Computed values

| crystal | space group | case | theory | remark | ΔE<sub>f</sub> [eV] |
|---|---|---|---|---|---|
| Ge<sub>15</sub>C | P1 | v<sub>Ge</sub><sup>0</sup> defect (site 3 of 15), 32-atom supercell, Ge-rich conditions | SCAN | doubtful: it includes the strain energy of another functional's geometry | 2.22 |